Crystal	Space group	Case	Functional	Position of the defect's donor level below E_CBM [eV]	Energy of the defect's acceptor level (E_VBM = 0) [eV]	min(E_T − E_V, E_C − E_T) for the deepest defect level [eV]
tetragonal silicon disulfide	I-42d, no. 122	Nb substitutional on Si	r2SCAN, against HSE06's band edges	2.53	3.02	1.68